DFT results

La2Cu3Al5 in Ibam by r2SCAN => minimum copper–aluminum bond distance d_min 2.49 Å, minimum lanthanum–aluminum bond distance d_min 3.18 Å
SnPtCa2 in #11 by r2SCAN => minimum platinum–tin bond distance d_min 2.66 Å, minimum calcium–platinum bond distance d_min 2.92 Å
CoCrO4 in I41md by r2SCAN+U => minimum cobalt–oxygen bond distance d_min 1.86 Å, minimum chromium–oxygen bond distance d_min 1.87 Å
C4H10CuN2O4 in C2/m by r2SCAN+rVV10 => minimum nitrogen–hydrogen bond distance d_min 1.02 Å, minimum hydrogen–carbon bond distance d_min 1.09 Å, minimum carbon–oxygen bond distance d_min 1.24 Å, minimum nitrogen–copper bond distance d_min 1.98 Å
In2Be2HgCl6 in #2 by r2SCAN+rVV10 => minimum beryllium–chlorine bond distance d_min 1.98 Å, minimum indium–chlorine bond distance d_min 2.85 Å, minimum mercury–indium bond distance d_min 3.05 Å
RhCaSr2Ba in #123 by r2SCAN => minimum calcium–rhodium bond distance d_min 2.88 Å, minimum strontium–rhodium bond distance d_min 3.00 Å, minimum barium–strontium bond distance d_min 4.16 Å
AlTm2Si2 in #71 by r2SCAN => shortest Si–Si distance 2.38 Å, minimum aluminum–silicon bond distance d_min 2.59 Å, minimum thulium–silicon bond distance d_min 2.95 Å
PtPdSb6 in #12 by r2SCAN+rVV10 => minimum palladium–antimony bond distance d_min 2.69 Å, minimum platinum–antimony bond distance d_min 2.69 Å
AlFe6V5 in #71 by r2SCAN => minimum vanadium–iron bond distance d_min 2.50 Å, minimum iron–aluminum bond distance d_min 2.57 Å
Ir2NbMg in #139 by r2SCAN => minimum magnesium–iridium bond distance d_min 2.73 Å, minimum niobium–iridium bond distance d_min 2.73 Å
La3PSe2 in #12 by r2SCAN+rVV10 => minimum lanthanum–phosphorus bond distance d_min 2.96 Å, minimum lanthanum–selenium bond distance d_min 3.03 Å
Sn3Rh4La2Sb in #115 by r2SCAN => minimum rhodium–tin bond distance d_min 2.61 Å, minimum rhodium–antimony bond distance d_min 2.63 Å, minimum lanthanum–tin bond distance d_min 3.47 Å
SnBS3 in #14 by r2SCAN+rVV10 => minimum boron–sulfur bond distance d_min 1.89 Å, minimum tin–sulfur bond distance d_min 2.70 Å
MoAcO4Br in #12 by r2SCAN => minimum molybdenum–oxygen bond distance d_min 1.75 Å, minimum actinium–oxygen bond distance d_min 2.53 Å, minimum actinium–bromine bond distance d_min 3.12 Å
gadolinium hexaboride (GdB6) in #221 by r2SCAN => shortest B–B distance 1.63 Å, minimum gadolinium–boron bond distance d_min 3.01 Å
Zn15Cr in #187 by r2SCAN => shortest Zn–Zn distance 2.67 Å, minimum chromium–zinc bond distance d_min 2.69 Å
Au2PdLa3 in #65 by r2SCAN => minimum lanthanum–palladium bond distance d_min 3.06 Å, minimum lanthanum–gold bond distance d_min 3.22 Å
Zn4Au3RhLa2 in #115 by r2SCAN => minimum gold–zinc bond distance d_min 2.54 Å, minimum rhodium–zinc bond distance d_min 2.54 Å, minimum lanthanum–zinc bond distance d_min 3.27 Å
InAuAg in #107 by r2SCAN => minimum silver–indium bond distance d_min 2.86 Å, minimum gold–indium bond distance d_min 2.89 Å
C15H18Cl2O3 in #2 by r2SCAN+rVV10 => minimum hydrogen–oxygen bond distance d_min 0.98 Å, minimum carbon–hydrogen bond distance d_min 1.08 Å, minimum carbon–oxygen bond distance d_min 1.21 Å, shortest C–C distance 1.39 Å, minimum carbon–chlorine bond distance d_min 1.79 Å
V4InSe8 in #216 by r2SCAN => minimum vanadium–selenium bond distance d_min 2.47 Å, minimum indium–selenium bond distance d_min 2.56 Å
In5TlI6 in #12 by r2SCAN+rVV10 => minimum indium–iodine bond distance d_min 3.43 Å, minimum thallium–iodine bond distance d_min 3.46 Å
ZnPdSr6 in #163 by r2SCAN => minimum strontium–palladium bond distance d_min 3.04 Å, minimum strontium–zinc bond distance d_min 3.19 Å
PdCaAs in #62 by r2SCAN => minimum palladium–arsenic bond distance d_min 2.56 Å, minimum calcium–arsenic bond distance d_min 3.03 Å